{"formula": "Y-doped polar orthorhombic Hf0.5Zr0.5O2 (Pca2₁) with Y on 6.25% of cation sites and charge-compensating vacancies on 1.56% of O sites", "case": "(111) film, -2% epitaxial strain, one Hf15Zr15Y2O63 SQS supercell", "xc": "PBEsol", "remark": "not checked against measurements", "average low-frequency dielectric constant at constant strain": 23.3, "out-of-plane static relative permittivity of the film, strain-clamped": 24.1, "orientationally averaged ε_∞": 5.25, "ε_11^S (static, a = long axis)": 20.1, "ε_22(0), electronic plus ionic, at fixed strain": 24.5, "static dielectric tensor component ε_33 at fixed strain, with 3 along the polar axis c": 25.3}
{"formula": "aqueous oxidation of the Si-C bond of Si(OH)3-CH2SiH3 (a cluster model of SiC or SiCO) by peracetic acid", "case": "stepwise oxidation mechanism, 3 additional explicit waters, etchant concentration 1 mol/L", "xc": "ωB97M-V/SMD//B3LYP-D4", "remark": "this method missed its lab check; probably too high, as this functional overestimates saddles with a long O-O bond", "gas-phase electronic contribution to the activation free energy at 25 °C [kJ mol⁻¹]": 92.1, "continuum solvation term of the activation Gibbs energy ΔG‡ at 25 °C [kJ mol⁻¹]": -2.9, "ZPE correction to the activation free energy at 25 °C [kJ mol⁻¹]": 8.0, "thermal correction to ΔH‡ at 25 °C (ZPE not included) [kJ mol⁻¹]": -2.5, "entropic contribution (−TΔS‡) to the Gibbs free energy of activation at 25 °C [kJ mol⁻¹]": 60.9}
{"formula": "gaseous MnO2Cl", "case": "name: chlorodioxomanganese", "xc": "ωB97M-V without VV10//ωB97X-D3(BJ)", "remark": "not checked against measurements; a ground state's spin is unsure", "rotationally averaged electronic polarisability in the static limit [Å^3]": 7.78}
{"formula": "three-coordinated Si defect (2 × N, 1 × O neighbors) near the interface of Si(001) with Si4O5N2", "case": "1.9 Å into the amorphous Si4O5N2 from interface 1, total charge 0, reaction: Si-H + NH3 → Si-NH2 + H2", "xc": "HISS", "remark": "one path at one site in one model; a route with other bond changes is lower; an end point may not be fully relaxed; more than one step, with one saddle converged; not checked against measurements", "transition-state energy relative to the isolated neutral passivated site and gas-phase NH3 [eV]": 2.45}